* SnGaLa (Cc): r²SCAN main component Vzz of the EFG tensor at La -1.88 ×10²¹ V/m², asymmetry parameter η of the La EFG tensor 0.64, La NQCC (absolute value) 9.38 MHz, highest-frequency La NQR line 1.92 MHz, main component Vzz of the EFG tensor at Ga -1.30 ×10²¹ V/m², asymmetry parameter η of the Ga EFG tensor 0.74
* ScAg2Zn9 (R-3m): r²SCAN main component Vzz of the EFG tensor at Sc 1.72 ×10²¹ V/m², asymmetry parameter η of the Sc EFG tensor 0.00, Sc NQCC (absolute value) 9.13 MHz, highest-frequency Sc NQR line 1.96 MHz, main component Vzz of the EFG tensor at Ag 0.91 ×10²¹ V/m², asymmetry parameter η of the Ag EFG tensor 0.00
* Pt2ZrIn (P63/mmc): r²SCAN main component Vzz of the EFG tensor at Zr -8.56 ×10²¹ V/m², asymmetry parameter η of the Zr EFG tensor 0.00, Zr NQCC (absolute value) 36.4 MHz, highest-frequency Zr NQR line 10.9 MHz, main component Vzz of the EFG tensor at In 21.2 ×10²¹ V/m², asymmetry parameter η of the In EFG tensor 0.00
* Co2Y5Sb (Fmmm): r²SCAN main component Vzz of the EFG tensor at Sb -3.67 ×10²¹ V/m², asymmetry parameter η of the Sb EFG tensor 0.27, Sb NQCC (absolute value) 48.2 MHz, highest-frequency Sb NQR line 14.3 MHz
* CrFeRb2F6 (I4/mmm): r²SCAN+U main component Vzz of the EFG tensor at Rb 0.35 ×10²¹ V/m², asymmetry parameter η of the Rb EFG tensor 0.00, Rb NQCC (absolute value) 1.11 MHz, highest-frequency Rb NQR line 0.557 MHz, main component Vzz of the EFG tensor at Fe 14.1 ×10²¹ V/m², asymmetry parameter η of the Fe EFG tensor 0.00
* K2NaCoN6O12 (Fm-3): r²SCAN+U main component Vzz of the EFG tensor at K 0.00 ×10²¹ V/m², main component Vzz of the EFG tensor at Na 0.00 ×10²¹ V/m², main component Vzz of the EFG tensor at Co 0.00 ×10²¹ V/m², main component Vzz of the EFG tensor at N -7.89 ×10²¹ V/m², asymmetry parameter η of the N EFG tensor 0.30, N NQCC (absolute value) 3.90 MHz
* CuYCsBr5 (C2/c): r²SCAN+rVV10 main component Vzz of the EFG tensor at Cs 7.75 ×10²¹ V/m², asymmetry parameter η of the Cs EFG tensor 0.25, Cs NQCC (absolute value) 0.643 MHz, highest-frequency Cs NQR line 0.137 MHz, main component Vzz of the EFG tensor at Y -1.92 ×10²¹ V/m², asymmetry parameter η of the Y EFG tensor 0.19
* Ir3HfB4 (P6_3/m): r²SCAN main component Vzz of the EFG tensor at Hf 1.82 ×10²¹ V/m², asymmetry parameter η of the Hf EFG tensor 0.00, Hf NQCC (absolute value) 148 MHz, highest-frequency Hf NQR line 31.7 MHz
* Nb2InBa3O9 (P-3m1): r²SCAN main component Vzz of the EFG tensor at In -0.87 ×10²¹ V/m², asymmetry parameter η of the In EFG tensor 0.00, In NQCC (absolute value) 16.2 MHz, highest-frequency In NQR line 2.69 MHz
* CuNi3Y3 (Cmcm): r²SCAN main component Vzz of the EFG tensor at Cu 6.19 ×10²¹ V/m², asymmetry parameter η of the Cu EFG tensor 0.30, Cu NQCC (absolute value) 32.9 MHz, highest-frequency Cu NQR line 16.7 MHz
* Zn2Sc2Y (P4/mbm): r²SCAN main component Vzz of the EFG tensor at Zn 4.93 ×10²¹ V/m², asymmetry parameter η of the Zn EFG tensor 0.07, Zn NQCC (absolute value) 14.5 MHz, highest-frequency Zn NQR line 4.36 MHz
* PdCo2CsBr8 (R-3): r²SCAN+U+rVV10 main component Vzz of the EFG tensor at Cs 6.05 ×10²¹ V/m², asymmetry parameter η of the Cs EFG tensor 0.24, Cs NQCC (absolute value) 0.502 MHz, highest-frequency Cs NQR line 0.107 MHz, main component Vzz of the EFG tensor at Co -1.36 ×10²¹ V/m², asymmetry parameter η of the Co EFG tensor 0.55
* MnYCsS3 (Cmcm): r²SCAN+rVV10 main component Vzz of the EFG tensor at Cs 6.97 ×10²¹ V/m², asymmetry parameter η of the Cs EFG tensor 0.31, Cs NQCC (absolute value) 0.578 MHz, highest-frequency Cs NQR line 0.123 MHz, main component Vzz of the EFG tensor at Y 3.96 ×10²¹ V/m², asymmetry parameter η of the Y EFG tensor 0.54
* Al2Zn3Pd4 (C2/m): r²SCAN main component Vzz of the EFG tensor at Al 1.95 ×10²¹ V/m², asymmetry parameter η of the Al EFG tensor 0.09, Al NQCC (absolute value) 6.91 MHz, highest-frequency Al NQR line 2.07 MHz
* ordered In0.2Al0.8Sb (Imm2): r²SCAN+rVV10 main component Vzz of the EFG tensor at In 1.03 ×10²¹ V/m², asymmetry parameter η of the In EFG tensor 0.92, In NQCC (absolute value) 19.2 MHz, highest-frequency In NQR line 2.97 MHz
* PuBaCl5 (C2/c): r²SCAN+U main component Vzz of the EFG tensor at Ba -4.91 ×10²¹ V/m², asymmetry parameter η of the Ba EFG tensor 0.46, Ba NQCC (absolute value) 28.0 MHz, highest-frequency Ba NQR line 14.5 MHz
* Ba3Ag2Au4 (C2/m): r²SCAN main component Vzz of the EFG tensor at Ag 10.9 ×10²¹ V/m², asymmetry parameter η of the Ag EFG tensor 0.01
* Co4ScGe6 (I-42m): r²SCAN main component Vzz of the EFG tensor at Sc 4.46 ×10²¹ V/m², asymmetry parameter η of the Sc EFG tensor 0.00, Sc NQCC (absolute value) 23.8 MHz, highest-frequency Sc NQR line 5.09 MHz, main component Vzz of the EFG tensor at Co -3.24 ×10²¹ V/m², asymmetry parameter η of the Co EFG tensor 0.04
* VBaOF4 (Pca2_1): r²SCAN+U main component Vzz of the EFG tensor at Ba 2.81 ×10²¹ V/m², asymmetry parameter η of the Ba EFG tensor 0.43, Ba NQCC (absolute value) 16.0 MHz, highest-frequency Ba NQR line 8.26 MHz, main component Vzz of the EFG tensor at V 3.89 ×10²¹ V/m², asymmetry parameter η of the V EFG tensor 0.22
* Al2Pt2Ti (Pmmn): r²SCAN main component Vzz of the EFG tensor at Ti -2.44 ×10²¹ V/m², asymmetry parameter η of the Ti EFG tensor 0.42, Ti NQCC (absolute value) 14.6 MHz, highest-frequency Ti NQR line 3.07 MHz
* C2H10Cl2N2 (P21/c): r²SCAN+rVV10 main component Vzz of the EFG tensor at Cl 1.01 ×10²¹ V/m², asymmetry parameter η of the Cl EFG tensor 0.93, Cl NQCC (absolute value) 2.00 MHz, highest-frequency Cl NQR line 1.14 MHz
* NbV2Al2 (C2/m): r²SCAN main component Vzz of the EFG tensor at Nb 9.37 ×10²¹ V/m², asymmetry parameter η of the Nb EFG tensor 0.08, Nb NQCC (absolute value) 72.5 MHz, highest-frequency Nb NQR line 12.1 MHz, main component Vzz of the EFG tensor at V 1.00 ×10²¹ V/m², asymmetry parameter η of the V EFG tensor 0.54
* Tc2NiAgO8 (C2/m): r²SCAN+U main component Vzz of the EFG tensor at Tc -5.17 ×10²¹ V/m², asymmetry parameter η of the Tc EFG tensor 0.73, Tc NQCC (absolute value) 16.1 MHz, highest-frequency Tc NQR line 2.57 MHz
* NaAgN2O6 (C2/c): r²SCAN main component Vzz of the EFG tensor at N -0.69 ×10²¹ V/m², asymmetry parameter η of the N EFG tensor 0.17, N NQCC (absolute value) 0.341 MHz, highest-frequency N NQR line 0.271 MHz